Q: What does r2SCAN+rVV10 on rescaled rev-vdW-DF2 geometries give for B absorbed interstitially beneath the Ni-terminated (100) surface of δ-phase Ni2Si (b < a < c setting, B coverage 1.9 nm⁻², lowest-energy site 2.15–4.3 Å deep) (remark: the same calculation in rev-vdW-DF2 missed its lab check on pure metals; a host atom moved far off its site; metastable, as a structure with a displaced host atom lies lower)?
A: The ΔE vs. B(ads) is 1.25 eV.